At the SCAN level, N₅NbTi₂Zr₂ (C2/m, monoclinic) (-3% biaxial strain in the (001) plane) shows an electronic DOS in a window of about ±0.2 eV centered on the Fermi energy of 0.362 states/eV per atom.
At the LDA level, CGeSi₂ (P3m1, trigonal) (-1% biaxial strain in the (10-10) plane) shows an electronic DOS in a window of about ±0.2 eV centered on the Fermi energy of 0.236 states/eV per atom, a strain energy of 2.023 meV per atom and an average in-plane stress (tensile positive) of -2.467 GPa.
According to r2SCAN+rVV10, hexagonal B₂Re has an electronic DOS in a window of about ±0.2 eV centered on the Fermi energy of 0.197 states/eV per atom.
According to r²SCAN, CoHfNiRu (F4̄3m, cubic) (on the lattice of TiRuCoNi) has an electronic DOS in a window of about ±0.2 eV centered on the Fermi energy of 0.415 states/eV per atom, an average electron speed at the Fermi level of 2.681 10⁵ m/s, a spin polarization near the Fermi level of -58.93 % and a largest on-site spin moment of 1.966 Bohr magnetons.